Calculated properties

PbSe₃ (space group P2₁/m), (101̄) slab, terminated by Se over Se and Pb, from the bulk band edges / hybrid DFT (HSE06) / electron affinity: 4.51 eV
Mg₃ZnTe₄ (space group P4̄3m), point defect V_{Te} / r²SCAN+rVV10 with HSE06 band edges / unpaired electrons (charge +2): 0.00 / unpaired electrons (charge 0): 0.00 / unpaired electrons (charge -1): 1 / unpaired electrons (charge -2): 0.00